Calculations on the aqueous equilibrium [ZrF3(H2O)5]⁺ + F⁻ ⇌ [ZrF4(H2O)4] + H2O with ωB97M-V/SMD//B3LYP-D4 with 12 explicit outer waters (remark: this method missed its lab check; the method's mean absolute error on like measurements is 1.8 log units) yield a log₁₀ K_bind (25 °C) of 6.8 and a ΔrG° at 25 °C of -38.9 kJ mol⁻¹. With DLPNO-CCSD(T)/CBS//B3LYP-D4 plus ωB97M-V/SMD solvation with no outer waters, we obtain for the aqueous equilibrium [Cu(H2O)4]⁺ + C2H2N3⁻ ⇌ [Cu(C2H2N3)(H2O)] + 3 H2O (ligand, in any protonation state: 1,2,3-triazole) (remark: the same calculation in ωB97M-V/SMD missed its lab check; the method's mean absolute error on like measurements is 9.5 log units) a log₁₀ K_bind (25 °C) of 16.5. With PBE0-D3(BJ)/SMD//B3LYP-D4 with no outer waters, we obtain for [Fe(H2O)6]³⁺(aq) + C2H4N4(aq) ⇌ [Fe(C2H5N4)(OH)(H2O)4]³⁺(aq) + H2O (ligand, in any protonation state: 3-amino-1,2,4-triazole) (remark: the same calculation in ωB97M-V/SMD missed its lab check; the method's mean absolute error on like measurements is 8.8 log units) a log₁₀ K_bind (25 °C) of 6.8. Calculations on the aqueous equilibrium [MnCl2(H2O)4] + Cl⁻ ⇌ [MnCl3(H2O)2]⁻ + 2 H2O with PBE0-D3(BJ)/SMD//B3LYP-D4 with no outer waters (remark: the same calculation in ωB97M-V/SMD missed its lab check; the method's mean absolute error on like measurements is 8.8 log units) yield a log₁₀ K_bind (25 °C) of 7.7. With r2SCAN-D4/SMD//B3LYP-D4 with no outer waters, we obtain for [Ga(C2H7NO)(H2O)4]³⁺(aq) + C2H7NO(aq) ⇌ [Ga(C2H7NO)(C2H8NO)(OH)(H2O)2]³⁺(aq) + H2O (ligand, in any protonation state: ethanolamine) (remark: the same calculation in ωB97M-V/SMD missed its lab check; the method's mean absolute error on like measurements is 8.8 log units) a log₁₀ K_bind (25 °C) of 10.0. Calculations on [Y(H2O)8]³⁺(aq) + C2O4²⁻(aq) ⇌ [Y(C2O4)(H2O)7]⁺(aq) + H2O (ligand, in any protonation state: oxalate) with ωB97M-V/SMD//B3LYP-D4 with 12 explicit outer waters (remark: this method missed its lab check; the method's mean absolute error on like measurements is 1.8 log units) yield a log₁₀ K_bind (25 °C) of 8.7 and a ΔrG° at 25 °C of -49.7 kJ mol⁻¹. With PBE0-D3(BJ)/SMD//B3LYP-D4 with 12 explicit outer waters, we obtain for [Co(H2O)6]³⁺(aq) + HPO4²⁻(aq) ⇌ [Co(HPO4)(H2O)5]⁺(aq) + H2O (ligand, in any protonation state: phosphate) (remark: the same calculation in ωB97M-V/SMD missed its lab check; the method's mean absolute error on like measurements is 2.2 log units) a log₁₀ K_bind (25 °C) of 9.9. With ωB97M-V/SMD//B3LYP-D4 with 12 explicit outer waters, we obtain for the aqueous equilibrium [Ce(H2O)8]³⁺ + NH3 ⇌ [Ce(NH3)(H2O)8]³⁺ (remark: this method missed its lab check; the method's mean absolute error on like measurements is 1.8 log units) a log₁₀ K_bind (25 °C) of 4.3 and a ΔrG° at 25 °C of -24.6 kJ mol⁻¹. With ωB97M-V/SMD//B3LYP-D4 with 12 explicit outer waters, we obtain for the aqueous ligand substitution [RuF4(H2O)2] + F⁻ → [RuF5(H2O)]⁻ + H2O (remark: this method missed its lab check; the method's mean absolute error on like measurements is 1.8 log units) a log₁₀ K_bind (25 °C) of 1.3 and a ΔrG° at 25 °C of -7.7 kJ mol⁻¹. With PBE0-D3(BJ)/SMD//B3LYP-D4 with 12 explicit outer waters, we obtain for aqueous complex formation ([Ba(H2O)9]^2+ + C3H2O4^2- = [Ba(C3H2O4)(H2O)6] + 3 H2O) (ligand, in any protonation state: malonate) (remark: the same calculation in ωB97M-V/SMD missed its lab check; the method's mean absolute error on like measurements is 2.2 log units) a log₁₀ K_bind (25 °C) of 2.3. With ωB97M-V/SMD//B3LYP-D4 with no outer waters, we obtain for [Ru(H2O)6]³⁺(aq) + C2H3N3(aq) ⇌ [Ru(C2H3N3)(H2O)5]³⁺(aq) + H2O (ligand, in any protonation state: 1,2,4-triazole) (remark: this method missed its lab check; the method's mean absolute error on like measurements is 8.1 log units) a log₁₀ K_bind (25 °C) of 8.9 and a ΔrG° at 25 °C of -50.7 kJ mol⁻¹. Calculations on C3H5O3⁻ binding to [Fe(H2O)6]³⁺ in water to give [Fe(C3H5O3)(H2O)4]²⁺ with release of 2 H2O (ligand, in any protonation state: L-lactate) with r2SCAN-D4/SMD//B3LYP-D4 with no outer waters (remark: the same calculation in ωB97M-V/SMD missed its lab check; the method's mean absolute error on like measurements is 8.8 log units) yield a log₁₀ K_bind (25 °C) of 17.0. With r2SCAN-D4/SMD//B3LYP-D4 with 12 explicit outer waters, we obtain for the formation of dissolved [Pt(SO4)(H2O)3] from [Pt(H2O)4]²⁺ and SO4²⁻ in water with release of H2O (ligand, in any protonation state: sulfate) (remark: the same calculation in ωB97M-V/SMD missed its lab check; the method's mean absolute error on like measurements is 1.9 log units) a log₁₀ K_bind (25 °C) of 4.4. With LC-ωPBE-D3(BJ)/SMD//B3LYP-D4 with no outer waters, we obtain for [In(H2O)6]³⁺(aq) + C2H3O2⁻(aq) ⇌ [In(C2H3O2)(H2O)5]²⁺(aq) + H2O (ligand, in any protonation state: acetate) (remark: the same calculation in ωB97M-V/SMD missed its lab check; the method's mean absolute error on like measurements is 8.8 log units) a log₁₀ K_bind (25 °C) of 12.6. With ωB97M-V/SMD//B3LYP-D4 with no outer waters, we obtain for the aqueous equilibrium [Ru(H2O)6]³⁺ + C5H8NO2⁻ ⇌ [Ru(C5H8NO2)(H2O)4]²⁺ + 2 H2O (ligand, in any protonation state: L-prolinate) (remark: this method missed its lab check; the method's mean absolute error on like measurements is 8.1 log units) a log₁₀ K_bind (25 °C) of 29.2 and a ΔrG° at 25 °C of -166.6 kJ mol⁻¹. With ωB97M-V/SMD//B3LYP-D4 with 12 explicit outer waters, we obtain for the reaction [BiCl2(H2O)6]⁺ + Cl⁻ ⇌ [BiCl3(H2O)3] + 3 H2O in aqueous solution (remark: this method missed its lab check; the method's mean absolute error on like measurements is 1.8 log units) a log₁₀ K_bind (25 °C) of 0.3 and a ΔrG° at 25 °C of -1.6 kJ mol⁻¹.